## initially clean Al(110) after adsorption of 26.7 F atoms per nm², reaction HF(g) → F(surface) + 1/2 H2(g), 0.90 nm² cell
RPBE//r2SCAN+rVV10 results
remark: r2SCAN+rVV10 missed its lab check; a rebuilt layer, which a real surface needn't reach
mean reaction energy (from zero up to this coverage): -1.62 eV

## Si0.5Ge0.5(100), with OH on each dimer's Si and H on its Ge, on alternate sides of the row, after replacing 3.3 OH per nm² by F, reaction OH(surface) + 1/2 F2(g) → F(surface) + 1/2 O2(g) + 1/2 H2(g), 1.23 nm² cell
RPBE//r2SCAN+rVV10 results
remark: r2SCAN+rVV10 missed its lab check on metals; one random arrangement of the alloy
mean reaction energy (from zero up to this coverage): -0.78 eV

## Cl-terminated Si(111) (one Cl per top Si atom) with 7.8 Cl per nm² replaced by F, reaction Cl(surface) + HF(g) → F(surface) + HCl(g), 1.15 nm² cell
HSE06//r2SCAN+rVV10 results
remark: r2SCAN+rVV10 missed its lab check on metals
mean reaction energy (from zero up to this coverage): -0.20 eV
mean reaction energy (from 5.2 per nm² up to this coverage): -0.17 eV

## initially bare Cu(100), after adsorbing 15.8 N per nm², reaction NH3(g) → N(surface) + 3/2 H2(g), 1.01 nm² cell
r2SCAN+rVV10 results
remark: this method missed its lab check; a rebuilt layer, which a real surface needn't reach
mean reaction energy (from zero up to this coverage): 1.70 eV

## hydroxylated m-HfO2(001) (7.6 bridging OH nm⁻²) after exchange of 1.9 OH nm⁻² for Cl, reaction OH(surface) + HCl(g) → Cl(surface) + H2O(g), 1.05 nm² cell
HSE06//r2SCAN+rVV10 results
remark: not checked against measurements
mean reaction energy (from zero up to this coverage): -0.09 eV
mean reaction energy (from 0.9 per nm² up to this coverage): -0.26 eV

## β-Si3N4(0001) with surface densities of 6.0 nm⁻² NH2 and 6.0 nm⁻² NH, following replacement of 4.0 nm⁻² NH2 with Cl, reaction NH2(surface) + 1/2 Cl2(g) → Cl(surface) + 1/2 N2(g) + H2(g), 1.50 nm² cell
HSE06//r2SCAN+rVV10 results
remark: not checked against measurements
mean reaction energy (from zero up to this coverage): -0.27 eV

## AlN(10-10), with one OH on each top Al and one H on each top N, after replacing 6.5 OH per nm² by Cl, reaction OH(surface) + 1/2 Cl2(g) → Cl(surface) + 1/2 O2(g) + 1/2 H2(g), 0.93 nm² cell
r2SCAN+rVV10 results
remark: not checked against measurements; the starting surface has a lower form
mean reaction energy (from zero up to this coverage): 1.49 eV